delafossite CuLaO₂, at 300 K | r²SCAN | lattice thermal conductivity along the a axis 12 W/(m·K) | κL,b 12 W/(m·K) | c-axis lattice thermal conductivity 19 W/(m·K)
Ca₂O₆TaW [R3], at 300 K | r2SCAN+U | lattice thermal conductivity along the a axis 3.5 W/(m·K) | κL,b 3.5 W/(m·K) | c-axis lattice thermal conductivity 2.9 W/(m·K)
As₄Mg [P4₁2₁2], at 300 K | r²SCAN | lattice thermal conductivity along the a axis 3.2 W/(m·K) | κL,b 3.2 W/(m·K) | c-axis lattice thermal conductivity 2.4 W/(m·K)
CrVO4-type iron(III) vanadate, at 600 K | r2SCAN+U | lattice thermal conductivity along the a axis 6.2 W/(m·K) | κL,b 4.7 W/(m·K) | c-axis lattice thermal conductivity 4.7 W/(m·K)